* N5Na3Si3 (space group P-1): r2SCAN conduction-band effective mass 23° off the bc-plane normal 0.38 m₀, electron mass 8° off the [11−1] direction 0.47 m₀, electron mass 12° off the [011] direction 0.48 m₀
* Li4NiFeO6 (space group C2): r2SCAN+U separation of the two highest valence bands in the VBM spin channel 0.46 eV
* CaFe2O24P6Ti2 (space group R3): r2SCAN+U total magnetic moment per atom 0.2 Bohr magnetons per atom
* Au7In2Si2Sr (space group C2/m): r2SCAN free-carrier plasma energy without interband screening 4.42 eV, minimum unscreened ħω_p over polarizations 3.50 eV, first (lowest) plasmon energy 11.35 eV, localised surface plasmon Q factor (−ε1/ε2) for 633 nm light 0.49, solar absorptance αs (opaque) 35 %, visible transmittance T_vis at a film thickness of 10 nm 24 %